DFT results

Formula	Theory	Remark	Calculated Tauc optical gap [eV]	Refractive index at 633 nm
melt-quenched amorphous Hf0.62Y0.19Mg0.13Al0.06O1.75	r²SCAN with HSE06's shift	a learned potential made the glass	5.56	2.010
melt-quenched amorphous Hf0.68Ba0.32O1.68	r²SCAN with HSE06's shift	a learned potential made the glass	5.36	1.977